Q: What does HISS give for K2Li2HfS4 [C2/m] (on the lattice of K2Li2HfSe4) (remark: doubtful)?
A: The CBM effective mass is 0.62 mₑ.